Task: estimate the r²SCAN result for a Zn atom (bonded to 4 O; 3.92 Å from the defect) at an O vacancy holding two H (charge 0; as two H on metals; the missing O was bonded to 2 In, 1 Ga and 1 Zn; nearest metals Zn at 2.1 Å, Ga at 2.1 Å, In at 2.2 Å, In at 2.3 Å and In at 3.4 Å) in a-In–Ga–Zn–O with cation ratio In:Ga:Zn = 5:1:3 (remark: such values missed their lab check; a learned potential made the glass).
Answer: quadrupole coupling C_Q of ⁶⁷Zn 18.3 MHz and field-gradient asymmetry η 0.48

Task: estimate the DD-RSH-CAM result for Ba(Y) in trigonal YOF (remark: the host's gap may be too wide; this method missed its lab check).
Answer: transition level above valence band (+3/+2) 1.63 eV, transition level below conduction band (+3/+2) 6.89 eV, transition level above valence band (+2/+1) 1.94 eV, transition level below conduction band (+2/+1) 6.59 eV, transition level above valence band (+1/-1) 2.71 eV and transition level below conduction band (+1/-1) 5.82 eV

Q: What does harmonic transition-state theory on optB88-vdW//rev-vdW-DF2 give for the reaction NiCp(NO)* → Ni(Cp)* + NO* on Al/Ni-terminated NiAl(110) precovered with 10.7 H per nm² (simulation cell of 0.94 nm² in the surface plane) (remark: the same calculation in rev-vdW-DF2 missed its lab check on clean surfaces' barriers; the barrier may be too high, as the path starts above the reactants' lowest state; the layer rearranges into a higher form than its reference, and a lower one may exist; may be too fast, as any rise to the separated fragments isn't counted)?
A: The log10 of the reaction probability per collision from the gas (300 °C, if the layer doesn't block it) is 0.0.

Task: estimate the HSE06 on r²SCAN geometries result for an In atom (neighbours O at 2.05, 2.11, 2.13 and 2.22 Å; nearest metal Ga at 3.11 Å; 2.06 Å from the defect) at an O vacancy with one H 2.4 Å away (charge 0; as H on metal; the missing O was bonded to 2 In, 1 Ga and 1 Zn; the metals nearest to the vacant site are In at 2.0 Å, In at 2.1 Å, Ga at 2.2 Å, Zn at 2.5 Å and Zn at 3.6 Å) in a-In–Ga–Zn–O with cation ratio In:Ga:Zn = 1:3:2 (remark: a learned potential made the glass; this form is never the stable one in HSE06).
Answer: net s spin on the atom (in its PAW sphere) 0.027 electrons, net p spin on the atom (in its PAW sphere) 0.021 electrons and net d spin on the atom (in its PAW sphere) 0.006 electrons

Task: estimate the PBE0-D3(BJ)/SMD//B3LYP-D4 result for the oxidation of the Si-Si bond in the SiH(OSiH3)2-SiH3 cluster (a model for the native oxide of silicon) by H2O2 in the presence of HCl in aqueous medium (concerted oxidation pathway, 3 extra explicit waters, 1 mol L⁻¹ pre-associated etchant) (remark: this method missed its lab check).
Answer: Gibbs energy of the reactant complex relative to the separated reactants (25 °C) 37.4 kJ/mol, Gibbs energy of the transition state relative to the separated reactants (2 Si-O bonds form, Si-Si breaks, O-O breaks and 3 H transfers, 25 °C) 108.0 kJ/mol and Gibbs energy of the product complex relative to the separated reactants (25 °C) -501.1 kJ/mol

Q: What does HSE06 ΔSCF on r²SCAN geometries give for an O atom (neighbours Zn at 1.91 Å (which has 2 O), Zn at 2.00 Å (4 O), Zn at 2.09 Å (4 O), In at 2.24 Å (6 O); 2.84 Å from the defect) at an O vacancy (charge 0; the missing O was bonded to 1 In and 3 Zn; nearest metals Zn at 1.3 Å, Zn at 1.5 Å, Zn at 2.1 Å, In at 2.6 Å and In at 3.4 Å) in a-InZnO (In:Zn = 1:5) (remark: not checked against measurements; a learned potential made the glass; includes a lasting rearrangement of the glass)?
A: The core-level O 1s binding-energy shift (relative to its element's mean in the defect-free film) is 0.18 eV.

Q: What does HSE06 give for the N(O)–Li(i) complex in quartz (SiO2) in P3_221 (most stable geometry for each charge state) (remark: not checked against measurements)?
A: The relaxation volume (charge 0) is 12.6 Å³, the slope of the formation energy with tensile biaxial strain in the (001) plane (charge 0) is -57 meV/%, the slope of the formation energy with tensile strain under uniaxial stress along [100] (charge 0, minimum over orientations) is -38 meV/% and the slope of the formation energy with tensile strain under uniaxial stress along [100] (charge 0, maximum over orientations) is -22 meV/%.

Q: What does HISS give for substitutional nitrogen (N_O) near the interface in an amorphous Al2O3-on-InGaZn4O7 stack, both layers amorphous (a-Al2O3 side, 0.8 Å from interface 1, local coordination 2 Al + 1 Zn) (remark: one site in one model; the glass itself may hold the carrier; the same calculation in HSE06 missed its lab check)?
A: The transition level above valence band of amorphous InGaZn4O7 (+1/0) is 0.70 eV.

Q: What does r²SCAN-D4//ωB97X-D3(BJ) give for the gas-phase dissociative electron attachment e⁻ + GeCl3(hfac) → GeCl2(hfac)⁻ (rearranged) + Cl (hfac: hexafluoroacetylacetonato) (remark: not checked against measurements)?
A: The thermochemical threshold energy at 0 K is -0.67 eV.

Q: What does r²SCAN give for Sn-doped GaN (P63mc, 6.25% of N sites substituted, 2.7×10²¹ cm⁻³) (periodically doped with neutral impurities, r2SCAN cell parameters from before doping, excluding SOC) (remark: not checked against measurements)?
A: The theoretical mean energy of the majority-spin Sn p level in the gap (above the valence band edge) is 1.14 eV, the theoretical bottom of the majority-spin Sn p level in the gap (above the valence band edge) is 0.55 eV, the theoretical top of the majority-spin Sn p level in the gap (above the valence band edge) is 1.59 eV, the filling of the majority-spin Sn p level in the gap is 100 % and the share on Sn of the majority-spin Sn p level in the gap is 35 %.

Q: What does HSE06 give for a silicon vacancy close to the Si(001)/HfO2 interface (at a depth of 1.7 Å in the Si from interface 1, between its upper (001) surface and HfO2, site bound to 4 Si) (remark: one site in one model; one charge is only metastable; the defect moves or rebonds away from this site; includes a wider rearrangement of the stack; not converged with the cell's size; this method missed its lab check)?
A: The vertical level above valence band of Si (charge -1 to 0) is 1.39 eV, the relaxation energy after the vertical transition (charge -1 to 0) is 0.23 eV and the mass-weighted displacement ΔQ between the charge states (0/-1) is 2.6 amu^½ Å.

Q: What does RPBE give for interstitial H next to a vacancy of Ti in TiSi2 in Fddd (with a the shortest axis and c the longest) (remark: not checked against measurements)?
A: The formation energy relative to that of H's most stable site (extreme Ti-rich limit, where a native defect costs no energy) is 3.55 eV, the formation energy relative to that of H's most stable site (extreme Si-rich limit, where a native defect costs no energy) is 0.18 eV and the formation energy relative to that of H's most stable site (chemical potentials midway between their two extremes) is 1.87 eV.

Q: What does r²SCAN-D4/SMD//B3LYP-D4 with 12 explicit outer waters give for the uptake of dissolved C3H4N2 by the aqueous [Au(C3H4N2)(H2O)]⁺ cation to form [Au(C3H4N2)2]⁺ with loss of one H2O (ligand, in any protonation state: pyrazole) (remark: the same calculation in ωB97M-V/SMD missed its lab check; the method's mean absolute error on like measurements is 2.9 log units)?
A: The log10 of the binding constant at 25 °C is 8.4.

Q: What does RPBE//rev-vdW-DF2 give for HCOO* → CO2* + H* on Ir(100)?
A: The activation barrier from the adsorbed reactant is 1.07 eV.

Q: What does rev-vdW-DF2 give for CH2 on Si-precovered (11.7 nm⁻²), Si-terminated NbSi2(10-12) (simulation cell of 1.53 nm² in the surface plane) (remark: the layer has a lower arrangement that the search missed)?
A: The net Bader charge on the adsorbate is -1.25 e, the work function change on adsorption is -0.16 eV and the highest harmonic wavenumber of the adsorbate is 3025 cm-1.

Task: estimate the r²SCAN+rVV10 result for a gain peak (mostly the antisymmetric C-H stretch of CH3 bonded to Si) in the infrared difference spectrum (after less before, reacting groups only, field normal to the surface, 20 cm-1 line width) of the step SiHMe3 → SiMe3* + H* on pristine Ru(0001) slab (lateral cell size 1.0 nm²) (remark: such values missed their lab check in r2SCAN+rVV10; the product may have lower forms).
Answer: harmonic wavenumber 3086 cm-1

Task: estimate the r²SCAN result for a Zn atom (bonded to 4 O; 3.86 Å from the defect) at an O vacancy with one H 4.2 Å away (charge -1; as H on metal; the missing O was bonded to 1 In and 3 Zn; the metals nearest to the vacant site are Ga at 1.5 Å, In at 1.8 Å, Zn at 2.5 Å, Zn at 2.6 Å and Zn at 3.3 Å) in amorphous In-Ga-Zn oxide (In:Ga:Zn = 1:1:4) (remark: such values missed their lab check; a learned potential made the glass; metals trap two of the electrons, and in HSE06 such forms are almost never as stable as charge +1; the sign means little, as η is near 1).
Answer: quadrupole coupling C_Q of ⁶⁷Zn 21.5 MHz and field-gradient asymmetry η 0.93

Task: estimate the r²SCAN+rVV10//rev-vdW-DF2 result for the reaction ZrBr4(g) + 13/6 [AlI3]2(g) + 13/2 H2(g) → ZrAl3(s) + 4/3 AlBr3(g) + 13 HI(g) (remark: this method missed its lab check, putting depositions too far uphill).
Answer: electronic reaction energy 14.36 eV, reaction free energy with each gas at 1 bar (200 °C) 10.61 eV, reaction free energy with each gas at 1 bar (300 °C) 9.93 eV and reaction free energy with each gas at 1 bar (400 °C) 9.26 eV

Q: What does ωB97X-D3(BJ) give for the reactant complex of the gas-phase ligand exchange MoO2(acac)2 + SiH2Cl2 → MoO2(acac)Cl + SiH2ClOC(CH3)(CHC(CH3)(O)) (singlet; acac: acetylacetonate)?
A: The entropy at 298 K and 1 bar relative to the separated reactants is -162.6 J/(mol K) and the total Hirshfeld charge on the first reactant's atoms is 0.08 e.

Task: estimate the result of a mean-field microkinetic model on rev-vdW-DF2 (worse than guessing on published processes) for thermal ALD of CoSi2 on Co/Si-terminated CoSi2(110) from Co(EtCp)2, then SiH2I2 (doses: 10 Pa for 2 s then 100 Pa for 10 s, with 5 s purges) (remark: this model missed its lab check; growth from the precursor alone may be false; the model has no sink for the precursor's carbon, so any that stays limits growth; no growth of CoSi2, with solid C favoured; that may be false, as this functional puts deposition too far uphill).
Answer: net Co growth per cycle (200 °C) 0.00 atoms/nm², net Si growth per cycle (200 °C) 0.00 atoms/nm², net Co growth per cycle (300 °C) 0.00 atoms/nm², net Si growth per cycle (300 °C) 0.00 atoms/nm², net Co growth per cycle (400 °C) 0.00 atoms/nm² and net Si growth per cycle (400 °C) 0.00 atoms/nm²

Task: estimate the PBEsol result for Ca(i) in GaP (in the lowest-energy configuration along its migration path) (remark: not checked against measurements).
Answer: relaxation volume (charge +2, Fermi level at the valence band top) 26.3 Å³ and relaxation volume (charge +2, Fermi level at the conduction band bottom) 19.6 Å³

Q: What does r²SCAN give for monoclinic ZrO2 of space group P21/c doped with La at a 3.12% cation-site fraction and Cl at a 1.56% anion-site fraction (zero pressure, one Zr31LaO63Cl SQS) (remark: not checked against measurements)?
A: The energy relative to the polar Pca21 phase is -45.5 meV per formula unit.

Task: estimate the rev-vdW-DF2 result for the reaction Me-amd* → CH3NC(CH3)NCH2* + H* on Sc/Si-terminated ScSi(010) (axes c < a < b) (Me-amd: N,N'-dimethylacetamidinate).
Answer: C-H distance in the transition state (breaking bond) 1.84 Å, magnitude of the transition state's imaginary frequency (rigid slab) 794 cm-1, net Bader charge on the adsorbate in the transition state -1.33 e and zero-point correction to the forward barrier -0.22 eV

Task: estimate the harmonic transition-state theory on rev-vdW-DF2 result for the elementary step cyclo[C(CH3)(SiH)CHCHCHCH]* → cyclo[C(CH3)(Si)CHCHCHCH]* + H* on Si-terminated HfSi (210), axes b < c < a (remark: this method missed its lab check on barriers).
Answer: log10 of the forward rate constant in s⁻¹ (200 °C) 7.9, log10 of the forward rate constant in s⁻¹ (300 °C) 8.9, log10 of the forward rate constant in s⁻¹ (400 °C) 9.6 and log10 of the backward rate constant in s⁻¹ (300 °C, per site at unit coverages) 10.7